First-principles data

## MgNiO2 in P4/nmm
Boltzmann equation in r²SCAN+U results
remark: without scattering by spins
ratio of the best direction's lattice thermal conductivity to the worst's at 300 K by the Boltzmann equation in r2SCAN+U: 1.55
lattice thermal conductivity in its worst direction at 300 K by the Boltzmann equation in r2SCAN+U: 22.82 W/(m K)
mean lattice thermal conductivity in r2SCAN+U at 300 K: 31.2 W/(m K)

## MoBO3 in P6322
Boltzmann equation in r²SCAN+U results
remark: without scattering by spins
ratio of the best direction's lattice thermal conductivity to the worst's at 300 K by the Boltzmann equation in r2SCAN+U: 1.11
lattice thermal conductivity in r2SCAN+U at 300 K in the worst direction: 26.9 W/(m K)
mean lattice thermal conductivity at 300 K by the Boltzmann equation in r2SCAN+U: 27.89 W/(m K)